WC predicts that ZrPbO4 (110) [I41/a] (5.5 Å film) has an ionization potential (IP) of 5.78 eV. LDA predicts that Sr2CdAs2 (100) [Cmc21] (8.8 Å film) (remark: doubtful: it includes the strain energy of another functional's geometry) has a surface energy σ of 1.05 J m⁻². rev-vdW-DF2 gives rhombohedral NaN3 (10-10) (6.3 Å film) a theoretical band-gap energy of 2.25 eV. HSE06 predicts that ZnGaAlS4 [I-4] has a lattice parameter a of 5.338 Å and a lattice parameter c of 10.41 Å. HSE12 gives mercury replacing gallium (site 2 of 4) in Ga2SeS [P-6m2] (1 in 24) (remark: doubtful) a net spin magnetic moment per cell of 1 μB. r2SCAN gives rhombohedral NiS (11-20) (18.8 Å film) a nearest-neighbor distance averaged over all atoms of 2.217 Å, a distance between the top and bottom atomic planes of the slab of 17.70 Å and a smallest interatomic separation of 2.167 Å. MACE-MPA-0 (machine-learned potential) predicts that phosphorus replacing oxygen (site 2 of 2) in PdSO4 [C2/c] (1 in 32) has a substitution energy of 3.16 eV. LDA gives gallium replacing gold (site 2 of 3) in Au5Cu6Zn [Immm] (1 in 15) a density of states N(E) averaged over approximately EF ± 0.4 eV of 0.280 states/eV per atom. r2SCAN predicts that a neutral vacancy on the oxygen sublattice (3-fold site) in grattarolaite (Fe3PO7) (33-atom cell) (remark: not the ground state) has a net spin magnetic moment per cell of 43 μB and a maximum spin magnetic moment on a single atom of 4.135 μB. r2SCAN+rVV10 gives Ti3NiS6 [R-3] (remark: doubtful: it includes the strain energy of another functional's geometry) an enthalpy of formation of -1.49 eV atom⁻¹. rMS-RPBEl predicts that a neutral vacancy on the tungsten sublattice in Ta2WMo [Fm-3m] (32-atom cell, from the pure elements) (remark: doubtful: it includes the strain energy of another functional's geometry) has a formation enthalpy of 3.44 eV. PBEsol gives Co2Ni3 (001) [I4/mmm] (17.5 Å film) a density of states N(E) averaged over approximately EF ± 0.2 eV of 1.120 states/eV per atom, a spin polarization near EF of -71.88 % and a maximum spin magnetic moment on a single atom of 1.705 μB. LDA predicts that MgYScPd3 [I4/mmm] has an enthalpy of formation of -0.82 eV atom⁻¹. HSE06 gives ZrRu2Si2 [I4/mmm] (remark: doubtful: it includes the strain energy of another functional's geometry) an enthalpy of formation of -0.97 eV atom⁻¹. SG4 predicts that Ca2Sc2Sb2P (100) [I4/mmm] (4.8 Å film) (remark: doubtful: it includes the strain energy of another functional's geometry) has a surface energy σ of 0.68 J m⁻². r2SCAN predicts that Pb3CdSnS5 (11-20) [R3m] (6.1 Å film) has a theoretical band-gap energy of 0.44 eV. PET-OMAD-S (machine-learned potential) predicts that a neutral Cu vacancy in CuPtSb [F-43m] (24-atom cell, from the pure elements) has a formation enthalpy of 0.36 eV. HSE06 gives Si substituting for Ga (next to 4 Sb) in Ga3Al2As2Sb3 [I-4m2] (1 in 9) a theoretical widest band gap in the vicinity of the Fermi level of 0.742 eV and a theoretical highest occupied to lowest unoccupied eigenvalue gap of 0.000 eV. r2SCAN+rVV10 gives TaNi3 (0001) [P63/mmc] (8.5 Å film) a surface energy σ of 2.75 J m⁻². r2SCAN gives iron replacing cobalt (next to 9 Co and 3 Ni) in Co3Ni2Cu3 [R3m] (8.33% Fe) a density of states N(E) averaged over approximately EF ± 0.4 eV of 0.778 states/eV per atom, a spin polarization near EF of -58.86 %, a net spin magnetic moment per cell of 26.89 μB and a maximum spin magnetic moment on a single atom of 2.988 μB. SCAN+rVV10 predicts that BaMg3Ga2 [P-1] has a density of states N(E) averaged over approximately EF ± 0.4 eV of 0.460 states/eV per atom. PBEsol predicts that HfTi4N4 [I4/m] has a density of states N(E) averaged over approximately EF ± 0.2 eV of 0.473 states/eV per atom, a Voigt–Reuss–Hill shear modulus of 146.6 GPa, an isotropic Young's modulus in the Voigt–Reuss–Hill (VRH) scheme of 367.5 GPa, an elastic stiffness c11 of 478.1 GPa, an elastic stiffness c12 of 123.2 GPa and an elastic stiffness c13 of 142.9 GPa. MS-PBEl gives CaMg2AsSb (11-20) [P3m1] (11.2 Å film) an electron affinity of 3.01 eV. r2SCAN gives PtPd5GeSi2 (010) [Amm2] (16.7 Å film) a nearest-neighbor distance averaged over all atoms of 2.416 Å, a distance between the top and bottom atomic planes of the slab of 15.09 Å and a smallest interatomic separation of 2.321 Å.